- Hf₂PSe₂ [R3̄m, no. 166], Nb_Hf center, substitution level 1/14: r²SCAN+D3(BJ) ΔE_sub 1.27 eV